Sc5InN6 (space group Cmmm), (010) surface, 13.7 Å film by PBE → conduction band minimum below the vacuum level 3.55 eV